Calculated properties

Task: estimate the r2SCAN+rVV10 result for bis(cyclopentadienyl)dihydridomolybdenum adsorbed on a full inhibitor layer of bis(dimethylamino)dimethylsilane (bound by SiMe2(NMe2)2 → SiC4H12N* + C2H6N*; 1.1 per nm²), less one molecule per cell, on bare TiN(100) (1.78 nm² cell) (remark: not checked against measurements).
Answer: molecular adsorption energy (negative if bound) -2.07 eV

Task: estimate the r2SCAN+rVV10 result for MoCl5 adsorbed on Si-CH₃-terminated amorphous SiO₂ (4.1 groups per nm²) (lateral cell area: 1.45 nm²) (remark: not checked against measurements; one patch of a glass that a learned potential made; the slab may have a lower form).
Answer: molecular adsorption energy (negative if bound) -0.53 eV

Q: What does rev-vdW-DF2//r2SCAN+rVV10 give for butylsilane adsorbed on clean W(110) surface (lateral cell area: 1.13 nm²) (remark: this method missed its lab check on desorption)?
A: The molecular adsorption energy (negative if bound) is -3.04 eV.

Task: estimate the optB88-vdW//r2SCAN+rVV10 result for bis(ethylcyclopentadienyl)ruthenium adsorbed on a full inhibitor layer of 3-hexyne (bound by hexyne + H* → C6H11*; 2.5 per nm²) on a-HfO₂ (6.7 OH/nm²) (lateral cell area: 1.19 nm²) (remark: not checked against measurements; one patch of a glass that a learned potential made).
Answer: molecular adsorption energy (negative if bound) -0.98 eV

Q: What does optB88-vdW//r2SCAN+rVV10 give for SiHCl3 adsorbed on amorphous Si₃N₄ with surface densities of 4.3 NH₂ and 4.3 NH per nm² (lateral cell area: 1.16 nm²) (remark: not checked against measurements; includes a surface proton's move; one patch of a glass that a learned potential made; the slab has a lower form)?
A: The molecular adsorption energy (negative if bound) is -0.98 eV.

Q: What does optB88-vdW//r2SCAN+rVV10 give for tetrakis(dimethylamido)hafnium adsorbed on a full inhibitor layer of (dimethylamino)trimethylsilane (bound by SiMe3(NMe2) → SiC5H14N* + ½ H2; 1.9 per nm²) on clean Ru(0001) surface (lateral cell area: 1.57 nm²) (remark: not checked against measurements)?
A: The molecular adsorption energy (negative if bound) is -0.85 eV.

Q: What does rev-vdW-DF2//r2SCAN+rVV10 give for tricarbonyl(trimethylenemethane)ruthenium adsorbed on a full inhibitor layer of hexanethiol (bound by HexSH → C6H13S* + ½ H2; 6.1 per nm²) on bare Cu(111) (1.48 nm² cell) (remark: not checked against measurements)?
A: The molecular adsorption energy (negative if bound) is -0.23 eV.

Q: What does optB88-vdW//r2SCAN+rVV10 give for MoCl5 adsorbed on a full inhibitor layer of acetylacetone (enol) (bound by Hacac → C5H7O2* + ½ H2; 3.3 per nm²) on bare Mo(110) (1.54 nm² cell) (remark: not checked against measurements; the adsorbed precursor is ionized, so this holds only at about one per cell)?
A: The molecular adsorption energy (negative if bound) is -1.70 eV.